{"compound": "Co20Al3B6", "space_group": "Fm-3m", "system": "(111) surface, ending in Co6Al over Co and, on the other side, ending in Co over Al", "method": "r2SCAN", "mean surface energy [J/m²]": 2.29, "mean tensile surface stress averaged over directions [N/m]": 1.9}
{"compound": "Nb3CrS6", "space_group": "P6322, no. 182", "system": "(0001) surface, Cr termination above 3 S and, on the other side, 3 S termination above 3 Nb", "method": "r2SCAN", "mean surface energy [J/m²]": 0.83, "mean tensile surface stress averaged over directions [N/m]": -0.5}
{"compound": "Remeika phase Sn13Ru4La3", "system": "(100) surface, half a plane of Sn termination above 2 Sn and LaRu4 and, on the other side, half a plane of Sn termination above La2Sn5", "method": "r2SCAN", "mean surface energy [J/m²]": 1.02, "mean tensile surface stress averaged over directions [N/m]": 1.7}
{"compound": "Gd5Y3O12", "space_group": "I212121", "system": "(011) surface, ending in GdO3 over GdY, GdO3 and GdO2 and, on the other side, ending in GdO2 over Y2O2", "method": "r2SCAN", "mean surface energy [J/m²]": 1.26, "filled surface states above valence top [eV]": 0.33, "empty surface states below conduction bottom [eV]": 0.65, "mean tensile surface stress averaged over directions [N/m]": 0.2}